According to DFT-PBEsol, a Ge atom occupying an As lattice site (Ge_As) in aluminum arsenide (q = +1, 2 unpaired spins) (remark: rough, as its electronic state depends on the k-points) has a Ge–Al distance to the 3 nearest Al neighbors of 2.47 angstrom and a separation between germanium and its 4th closest neighboring aluminum atom of 2.50 angstrom.